Calculated properties

Formula  Space group  Theory  Remark  Result
W3Ru3Cd  P4/nmm  r2SCAN  the magnetic order is undecided  maximum local magnetic moment 0.56 μB; magnetisation μ_0M 0.11 T; abs(P(E_F)) 26 %; FM stabilisation energy against the most favourable competing order 0.0 meV per magnetic atom
Y2Mn2O7  Fd-3m  r2SCAN  -  spin-spiral stabilization energy relative to the most stable collinear configuration 0.0 meV per magnetic atom; spin rotation per unit length along the spiral propagation direction 0 ° per nm; canting angle from collinear alignment of the spin spiral's closest spins that rotate relative to each other 0.00 °
LiV2Cr2Co2B12  Immm  r2SCAN  -  maximum local magnetic moment 1.63 μB; magnetisation μ_0M 0.00 T; abs(P(E_F)) 0.00 %; FM stabilisation energy against the most favourable competing order -88 meV per magnetic atom
Ti2Nb3Fe10Sn5  I4/mmm  PBEsol+DMFT at 600 K with a fixed double counting  -  magnetic-ion character at the poorer band edge in DMFT, set to 0 if gapless or if a wide band determines the gap 0.00 %